{"formula": "tetragonal TiSrO₃", "case": "V(Sr)–Hᵢ center, charge 0, spin 1/2, about C1 symmetry, nucleus: Sr with 12 O at 2.56 to 2.93 Å, 2.93 Å from the atom with the most spin", "xc": "hybrid DFT (HSE06)", "remark": "this charge is never the stable one; some of the distortion may be the host's own; the isotropic part lacks core polarization", "⁸⁷Sr A-tensor principal component with the smallest absolute value [MHz]": 3.46, "strontium-87 hyperfine tensor eigenvalue with the middle absolute value [MHz]": 3.97, "⁸⁷Sr hyperfine principal component Azz (largest in magnitude) [MHz]": 4.10}
{"formula": "gas-phase GeCl₃(OH) fragmenting into GeCl₂(OH) and atomic chlorine", "xc": "PBE0-D3(BJ)//ωB97X-D3(BJ)", "remark": "not checked against measurements", "BDE(0 K) [eV]": 3.81}
{"formula": "Ge(100)-2×1 with the dangling bond of every dimer atom saturated by one H", "case": "etch step (*Ge)2(*GeH)GeH + H2O(g) → (*Ge)2GeH(OH) + *GeH2 (H2O breaking the Ge-Ge dimer bond), A_cell = 1.28 nm²", "xc": "rev-vdW-DF2//r2SCAN+rVV10", "remark": "not checked against measurements", "energy of adsorption before reaction (negative = favourable) [eV]": -0.16, "reaction energy from separated reactants to product [eV]": 0.10}
{"formula": "clean (110) surface of RuAl", "case": "surface Ru atom (bonded to 6 Al and 4 Ru, and to Si and I of the adsorbate; 0.3 Å above the adsorbate-free surface's top heavy atom) beside reacted SiI4 (split into ISi (on Ru) and 3 × I (on Ru)), coverage 1.00 × 10¹⁴ cm⁻²", "xc": "PBEsol ΔSCF on r2SCAN+rVV10 geometries", "remark": "its lab check passed, but had no case like this; other products may be lower", "Ru 3d5/2 chemical shift referenced to the substrate's own Ru 3d5/2 line [eV]": 0.39}
{"formula": "amorphous InGaZnO₄ (a-InGaZnO₄)", "case": "O atom (bonded to 1 In and 2 Ga; 3.91 Å from the defect) at an O vacancy holding two H (charge 0; as two H on metals; the missing O was bonded to 2 Ga and 1 Zn; nearest metals Ga at 1.7 Å, Ga at 1.9 Å, Zn at 2.0 Å, Zn at 3.8 Å and In at 3.9 Å)", "xc": "LAK on r2SCAN geometries", "remark": "such values missed their lab check; a learned potential made the glass", "¹⁷O QCC (C_Q) [MHz]": 4.65}
{"formula": "MoOBr4 adsorbed on Mo(110)", "xc": "RPBE//rev-vdW-DF2", "remark": "the same calculation in rev-vdW-DF2 missed its lab check on binding energies; some starts fell apart, so it may be short-lived", "harmonic ΔG_ads at 200 °C, 10 Pa [eV]": -2.89, "harmonic ΔG_ads at 300 °C, 10 Pa [eV]": -2.61, "harmonic ΔG_ads at 400 °C, 10 Pa [eV]": -2.33}
{"formula": "amorphous MoO₃ with 4.1 OH/nm² (model of the native oxide on Mo)", "case": "reaction [C2H5O]* + MoCl5 → Cl* + [C2H5O]MoCl4 at a full inhibitor layer of ethanol (bound by EtOH + OH* → C2H5O* + H2O; 3.4 per nm²), at a gas pressure of 10 Pa, in a 1.46 nm² simulation cell", "xc": "transition-state theory on optB88-vdW//r2SCAN+rVV10", "remark": "not checked against measurements; in the adsorbed product the ligand only bridges to the surface; one patch of a glass that a learned potential made; with estimated vibrations", "base-10 logarithm of the product desorption rate constant in s⁻¹ at 400 °C": 12.4}
{"formula": "CH₂C(O)CHC(CH₂)O + O → CH₂C(O)CHC(CH)O + OH reaction with all species adsorbed on Ru(101̄1)", "xc": "optB88-vdW//rev-vdW-DF2", "remark": "the same calculation in rev-vdW-DF2 missed its lab check", "activation energy relative to the separately adsorbed reactants [eV]": 1.81}
{"formula": "wurtzite GaN", "sg": "P63mc", "case": "B on Ga's site next to Li on Ga's site, in its lowest form at each charge", "xc": "DFT (r2SCAN)", "remark": "not checked against measurements", "double acceptor level (-1/-2) above Ev [eV]": 0.91, "pressure coefficient of ε(-1/-2) − EV [meV/GPa]": -5, "d[EC − ε(-1/-2)]/dP [meV/GPa]": 40}
{"formula": "non-crystalline La₂Si₂O₇", "case": "reaction La-O + H2O → La-OH + H-O of one molecule with one La-O bond, one typical site: 2.43 Å bond, attacked La with 8 O neighbors, leaving O with 1 Si and 2 La neighbors, angles to the bond 108° and 157°", "xc": "r2SCAN+rVV10", "remark": "barely checked against measurements; a learned potential made the glass; other bonds change too; probably about 0.2 eV too low, to judge by coupled cluster on molecules; the search is unsure in glasses with a metal", "ΔE‡ (relative to the separated gas molecule and glass) [eV]": 0.13, "barrier height from the molecule's lowest-energy configuration adjacent to the bond [eV]": 0.17}
{"formula": "O at the coincidence-site interface joining Cu(001) to TiN(001)", "case": "A = 0.83 nm² per solute, coincidence lattice of 13:9 surface meshes, azimuthal rotation 33.7°, TiN strained by 1.5% and 1.5%", "xc": "DFT (PBEsol)", "remark": "the same calculation in r2SCAN missed its lab check; an idealized interface, with no sites tried inside the TiN", "change in ideal work of separation per segregant atom, Rice-Wang thermodynamic model, segregant on the TiN fracture surface (negative if embrittling) [eV]": -1.73}
{"formula": "Si", "case": "Tiᵢ, charge +1, spin 3/2, about Td symmetry, nucleus: Si with 4 Si at 2.36 Å, 6.1 Å from the atom with the most spin, mean of 24 alike", "xc": "DD-PBE0 on HSE06 geometries", "remark": "the isotropic part lacks core polarization", "²⁹Si isotropic hyperfine coupling constant [MHz]": -1.80, "silicon-29 dipolar hyperfine coupling constant (A∥ − A_iso)/2 [MHz]": -0.22}
{"formula": "gaseous Si(vinyl)2", "case": "name: divinylsilicon", "xc": "binary-encounter-Bethe (BEB) theory on Hartree-Fock orbitals with an ωB97M-V threshold", "remark": "not checked against measurements", "rate coefficient for ionization by electron impact (Maxwell–Boltzmann distribution, k_BT_e = 2 eV) [m³/s]": 8e-16, "rate coefficient for ionization by electron impact (Maxwell–Boltzmann distribution, k_BT_e = 3 eV) [m³/s]": 4.9e-15, "rate coefficient for ionization by electron impact (Maxwell–Boltzmann distribution, k_BT_e = 5 eV) [m³/s]": 2.5e-14, "rate coefficient for ionization by electron impact (Maxwell–Boltzmann distribution, k_BT_e = 10 eV) [m³/s]": 1.1e-13}
{"formula": "removal of PH₃ from gaseous HfCl₄(PH₃) to leave HfCl₄", "xc": "r2SCAN-D4//ωB97X-D3(BJ)", "remark": "not checked against measurements", "BDE(0 K) [eV]": 0.39}
{"formula": "amorphous indium gallium zinc oxide with an atomic ratio of In:Ga:Zn = 3:1:2", "case": "O atom (bonded to 1 In, 1 Ga and 1 Zn; 3.69 Å from the defect) at an O vacancy (charge 0; the missing O was bonded to 3 In; nearest metals In at 1.3 Å, In at 1.9 Å, In at 2.6 Å, In at 3.6 Å and Zn at 3.8 Å)", "xc": "DFT (r2SCAN)", "remark": "such values missed their lab check; a learned potential made the glass", "¹⁷O QCC (C_Q) [MHz]": -4.49, "ηQ": 0.53}
{"formula": "surface reaction SiCH₃* + H* → CH₄* + Si* on the Co(0001) surface", "xc": "rev-vdW-DF2", "remark": "this method missed its lab check", "activation energy relative to the separately adsorbed reactants [eV]": 2.20}